Calculated properties

ordered InP0.6As0.4 (space group I-4m2); r2SCAN; θD from the mean sound velocity 278.9 K
SiC (space group P63/mmc); SCAN; DOS near EF (about ±0.2 eV) 0.100 states/eV per atom
BaNiS2 (space group P4/nmm), +1% uniaxial strain along [001]; PBE; mean ε_trans -0.119 %
TiW2 (space group Fmmm); PBEsol; mass density 14.67 g/cm3; ⟨dNN⟩ 2.714 Å; lattice constant a 3.143 Å; b-axis lattice constant 4.484 Å; unit-cell parameter c 13.35 Å; mean distance between the titanium site and the 8 closest atoms 2.736 Å